orthorhombic Bi4O7 [Cmcm] by G0W0@r²SCAN (with r²SCAN's spin-orbit coupling added) → calculated lowest direct energy gap at the G0W0 level including spin–orbit interaction 1.81 eV, calculated Eg,dir − Eg (G0W0+SOC) 0.19 eV
orthorhombic Ba5Sb4 [Cmce] by G0W0@r²SCAN (with r²SCAN's spin-orbit coupling added) → calculated lowest direct energy gap at the G0W0 level including spin–orbit interaction 1.24 eV, calculated Eg,dir − Eg (G0W0+SOC) 0.32 eV
pyrochlore bismuth zirconate by G0W0@r²SCAN (with r²SCAN's spin-orbit coupling added) → calculated lowest direct energy gap at the G0W0 level including spin–orbit interaction 3.69 eV, calculated Eg,dir − Eg (G0W0+SOC) 0.04 eV
triclinic sodium tetratungstate (Na2W4O13) [P-1] by G0W0@r²SCAN (with r²SCAN's spin-orbit coupling added) → calculated lowest direct energy gap at the G0W0 level including spin–orbit interaction 5.04 eV, calculated Eg,dir − Eg (G0W0+SOC) 0.05 eV
cubic ordered Hg0.25Cd0.75Te [P-43m] by G0W0@r²SCAN (with r²SCAN's spin-orbit coupling added) → calculated lowest direct energy gap at the G0W0 level including spin–orbit interaction 0.97 eV, calculated Eg,dir − Eg (G0W0+SOC) 0.00 eV
orthorhombic antimony telluride (Sb2Te3) [Pnma] by G0W0@r²SCAN (with r²SCAN's spin-orbit coupling added) → calculated lowest direct energy gap at the G0W0 level including spin–orbit interaction 0.77 eV, calculated Eg,dir − Eg (G0W0+SOC) 0.04 eV
tetragonal In3AuAs2Te2 [P-42m] by G0W0@r²SCAN (with r²SCAN's spin-orbit coupling added) → calculated lowest direct energy gap at the G0W0 level including spin–orbit interaction 1.15 eV, calculated Eg,dir − Eg (G0W0+SOC) 0.00 eV
beta′-arsenic telluride [P2_1/m] by G0W0@r²SCAN (with r²SCAN's spin-orbit coupling added) → calculated lowest direct energy gap at the G0W0 level including spin–orbit interaction 0.58 eV, calculated Eg,dir − Eg (G0W0+SOC) 0.05 eV
monoclinic SbICl6 [C2/m] by G0W0@r²SCAN (with r²SCAN's spin-orbit coupling added) → calculated lowest direct energy gap at the G0W0 level including spin–orbit interaction 2.85 eV, calculated Eg,dir − Eg (G0W0+SOC) 0.05 eV
GdFeO3-type barium zirconium sulfide by G0W0@r²SCAN (with r²SCAN's spin-orbit coupling added) → calculated lowest direct energy gap at the G0W0 level including spin–orbit interaction 1.90 eV, calculated Eg,dir − Eg (G0W0+SOC) 0.00 eV
orthorhombic ZnTe2O3F4 [Pmn2_1] by G0W0@r²SCAN (with r²SCAN's spin-orbit coupling added) → calculated lowest direct energy gap at the G0W0 level including spin–orbit interaction 5.89 eV, calculated Eg,dir − Eg (G0W0+SOC) 0.00 eV
monoclinic ordered KTe0.5Se1.5 [P2_1/c] by G0W0@r²SCAN (with r²SCAN's spin-orbit coupling added) → calculated lowest direct energy gap at the G0W0 level including spin–orbit interaction 3.05 eV, calculated Eg,dir − Eg (G0W0+SOC) 0.09 eV
monoclinic SiTeSe [C2/m] by G0W0@r²SCAN (with r²SCAN's spin-orbit coupling added) → calculated lowest direct energy gap at the G0W0 level including spin–orbit interaction 2.36 eV, calculated Eg,dir − Eg (G0W0+SOC) 0.23 eV
rhombohedral LiC2F14P [R3] by G0W0@r²SCAN → calculated lowest direct energy gap at the G0W0 level including spin–orbit interaction 13.87 eV, calculated Eg,dir − Eg (G0W0+SOC) 0.00 eV
monoclinic SbS2 [C2/m] by G0W0@r²SCAN (with r²SCAN's spin-orbit coupling added) → calculated lowest direct energy gap at the G0W0 level including spin–orbit interaction 2.07 eV, calculated Eg,dir − Eg (G0W0+SOC) 0.37 eV
monoclinic Ga2TeSe2 [Cc] by G0W0@r²SCAN (with r²SCAN's spin-orbit coupling added) → calculated lowest direct energy gap at the G0W0 level including spin–orbit interaction 1.53 eV, calculated Eg,dir − Eg (G0W0+SOC) 0.00 eV
rhombohedral ordered GeTe0.25Se0.75 [R3m] by G0W0@r²SCAN (with r²SCAN's spin-orbit coupling added) → calculated lowest direct energy gap at the G0W0 level including spin–orbit interaction 0.36 eV, calculated Eg,dir − Eg (G0W0+SOC) 0.06 eV
In2Se2S [Cc] by G0W0@r²SCAN (with r²SCAN's spin-orbit coupling added) → calculated lowest direct energy gap at the G0W0 level including spin–orbit interaction 2.15 eV, calculated Eg,dir − Eg (G0W0+SOC) 0.00 eV
orthorhombic boron trifluoride (BF3) [P2_12_12_1] by G0W0@r²SCAN → calculated lowest direct energy gap at the G0W0 level including spin–orbit interaction 14.61 eV, calculated Eg,dir − Eg (G0W0+SOC) 0.11 eV
hexagonal ordered Ga0.5Al0.5Te0.5S0.5 [P6_3mc] by G0W0@r²SCAN (with r²SCAN's spin-orbit coupling added) → calculated lowest direct energy gap at the G0W0 level including spin–orbit interaction 1.72 eV, calculated Eg,dir − Eg (G0W0+SOC) 0.32 eV
guanajuatite (bismuth selenide) by G0W0@r²SCAN (with r²SCAN's spin-orbit coupling added) → calculated lowest direct energy gap at the G0W0 level including spin–orbit interaction 1.01 eV, calculated Eg,dir − Eg (G0W0+SOC) 0.00 eV
triclinic LiC3F18P [P-1] by G0W0@r²SCAN → calculated lowest direct energy gap at the G0W0 level including spin–orbit interaction 14.03 eV, calculated Eg,dir − Eg (G0W0+SOC) 0.00 eV
β-tellurium dioxide by G0W0@r²SCAN (with r²SCAN's spin-orbit coupling added) → calculated lowest direct energy gap at the G0W0 level including spin–orbit interaction 3.76 eV, calculated Eg,dir − Eg (G0W0+SOC) 0.00 eV
hexagonal ordered GaTe0.5S0.5 [P6_3mc] by G0W0@r²SCAN (with r²SCAN's spin-orbit coupling added) → calculated lowest direct energy gap at the G0W0 level including spin–orbit interaction 1.45 eV, calculated Eg,dir − Eg (G0W0+SOC) 0.00 eV